Simulation summary

Formula  Symmetry  Case  Functional  Result
titanium silicide TiSi₂  #63  freestanding [001]-oriented nanowire, 1.51 nm in diameter,, modeled as a periodic Ti₁₅Si₃₀ cell of 45 atoms  DFT-r2SCAN  fractional coordination loss 1 − ⟨Z⟩/Z_bulk of the ideal cut (neighbors within 3.1 Å) 16 %; fraction of undercoordinated atoms in the ideal bulk-cut structure 53 %
tantalum nitride TaN  #225  freestanding [111]-oriented nanowire, 0.42 nm in diameter,, modeled as a periodic Ta₅N₅ cell of 10 atoms  DFT-r2SCAN  fractional coordination loss 1 − ⟨Z⟩/Z_bulk of the ideal cut (neighbors within 2.64 Å) 53 %; fraction of undercoordinated atoms in the ideal bulk-cut structure 100 %
zirconium silicide ZrSi₂  #63  freestanding [100]-oriented nanowire, 0.93 nm in diameter,, modeled as a periodic Zr₅Si₁₀ cell of 15 atoms  DFT-r2SCAN  fractional coordination loss 1 − ⟨Z⟩/Z_bulk of the ideal cut (neighbors within 3.27 Å) 26 %; fraction of undercoordinated atoms in the ideal bulk-cut structure 73 %
AuAl₂ intermetallic  #225  freestanding [110]-oriented nanowire, 0.77 nm in diameter,, modeled as a periodic Al₇Au₄ cell of 11 atoms  DFT-r2SCAN  fractional coordination loss 1 − ⟨Z⟩/Z_bulk of the ideal cut (neighbors within 3.12 Å) 33 %; fraction of undercoordinated atoms in the ideal bulk-cut structure 91 %
TiAl  P4/mmm  free-standing 0.56 nm diameter [100] nanowire, indices of the four-atom cell, 6 atoms per repeat, as Al3Ti3  DFT-r2SCAN  fractional coordination loss 1 − ⟨Z⟩/Z_bulk of the ideal cut (neighbors within 3.37 Å) 50 %; fraction of undercoordinated atoms in the ideal bulk-cut structure 100 %
Ni₂Al₃ intermetallic  #164  freestanding [0001]-oriented nanowire, 0.59 nm in diameter,, modeled as a periodic Al₆Ni₄ cell of 10 atoms  DFT-r2SCAN  fractional coordination loss 1 − ⟨Z⟩/Z_bulk of the ideal cut (neighbors within 2.91 Å) 43 %; fraction of undercoordinated atoms in the ideal bulk-cut structure 100 %
platinum silicide Pt₂Si  #139  freestanding [100]-oriented nanowire, 0.45 nm in diameter,, modeled as a periodic Pt₂Si₂ cell of 4 atoms  DFT-r2SCAN  fractional coordination loss 1 − ⟨Z⟩/Z_bulk of the ideal cut (neighbors within 2.97 Å) 50 %; fraction of undercoordinated atoms in the ideal bulk-cut structure 100 %